{"formula": "Pb2B2O5", "sg": "#1", "xc": "r²SCAN", "elastic constant C24 [GPa]": 4.8, "elastic constant C25 [GPa]": 0.7, "elastic constant C26 [GPa]": -8.2, "elastic constant C34 [GPa]": 5.3, "elastic constant C35 [GPa]": 23.0, "elastic constant C36 [GPa]": -4.2}
{"formula": "SrPt3P", "sg": "#63", "xc": "r²SCAN", "CIELAB lightness L*": 77, "a*": -1, "CIE b*": 1, "C* value in CIELAB color space": 2}
{"formula": "MgGa2Cl8", "sg": "#15", "xc": "r2SCAN + spin-orbit coupling", "spin splitting ΔE_VB [meV]": 0.00, "α (VB spin splitting) [eV Å]": 0.00, "spin-splitting energy ΔE (CB) [meV]": 0.00, "conduction-band spin-splitting coefficient α [eV Å]": 0.00}
{"formula": "TlBaPuCl6", "sg": "#163", "xc": "r2SCAN+rVV10", "conduction-band density-of-states effective mass [m_0]": 15, "CB effective density of states at 300 K [cm⁻³]": 1.5e+21, "E(next same-spin CB) − E(lowest CB) [eV]": 0.00, "exchange splitting between the conduction band minima of the two spin channels [eV]": 1.61, "density of states effective mass of holes [m_0]": 24, "valence band effective density of states N_v at 300 K [cm⁻³]": 2.9e+21}
{"formula": "Ca4Ru", "sg": "#72", "xc": "r2SCAN+rVV10", "mean net atomic charge of Ca from Bader analysis [e]": 0.83, "mean net atomic charge of Ru from Bader analysis [e]": -3.33}
{"formula": "NaScMo2O8", "sg": "#164", "xc": "r²SCAN", "mean net atomic charge of Na from Bader analysis [e]": 0.91, "mean net atomic charge of Sc from Bader analysis [e]": 2.19, "mean net atomic charge of Mo from Bader analysis [e]": 2.75, "mean net atomic charge of O from Bader analysis [e]": -1.07}
{"formula": "ZnInGaTe3S", "sg": "#1", "xc": "HSE", "theoretical direct band gap [eV]": 1.93, "theoretical E_g^SOC [eV]": 1.70, "theoretical smallest same-k valence-to-conduction gap with SOC [eV]": 1.72}
{"formula": "Y2MgIr", "sg": "#123", "xc": "r²SCAN", "reflection dip wavelength λ_dip [nm]": 690, "dip reflectivity R_dip [%]": 45}